Computed values

(101)-oriented Zr4Ag surface (space group #87), 10.7 Å thin film | r2SCAN meta-GGA | work function 3.37 eV